Formula  Symmetry  Case  Theory  Remark  Phonon frequency (below which 50% of the heat is carried) [THz]  Phonon mean free path (below which 50% of the heat is carried) [nm]
AlSb  F-43m  S on Sb's site, charge +1, no free-carrier scattering, 1e20 defects/cm³, 300 K, relaxation-time approximation  PBEsol (partly with r2SCAN force constants) + T-matrix and Boltzmann transport  the same calculation in r2SCAN missed its lab check on dopants that give free carriers; the defect's scattering is probably a little low  1.1  670
diamond-cubic Ge  Fd-3m  S on Ge's site, charge +2, no free-carrier scattering, 1e20 defects/cm³, 300 K, relaxation-time approximation  PBEsol (partly with r2SCAN force constants) + T-matrix and Boltzmann transport  the same calculation in r2SCAN missed its lab check on dopants that give free carriers; from a small supercell, whose images affect the defect strongly; the host's gap nearly or wholly closes in this functional; the force constants are rough; sensitive to a small gap between the defect's levels  1.1  640
zinc-blende InP  F-43m  Cl on P's site, neutral, Cl relaxed off the site, like an interstitial beside a vacancy, 1e20 defects/cm³, 300 K, relaxation-time approximation  HSE06 (partly with r2SCAN force constants) + T-matrix and Boltzmann transport  the same calculation in r2SCAN missed its lab check; rough, as an atom is too loosely held to be harmonic  0.74  430
rutile SnO2  P42/mnm  Mn on Sn's site, neutral, 3 unpaired electrons, 1e20 defects/cm³, 300 K, relaxation-time approximation  PBEsol (partly with r2SCAN force constants) + T-matrix and Boltzmann transport  the same calculation in r2SCAN missed its lab check; leaves out scattering by the defect's spin or reorientation  2.7  67